Calculated properties

BeRbCsSiTe₄ in C2 by r2SCAN+rVV10 → energy of formation -0.72 eV per atom
rock-salt cerium nitride by r2SCAN → energy of formation -1.70 eV per atom [lab value: formation enthalpy -326 kJ/mol, or -1.69 eV/atom (rock salt)]
chromium iridium tantalum oxide (Cr₇IrTa₈O₃₂) in P1 by r2SCAN+U → energy of formation -2.79 eV per atom
cobalt nickel zinc silicide (Co₅Ni₇ZnSi₁₂) in Pmm2 by r2SCAN → energy of formation -0.32 eV per atom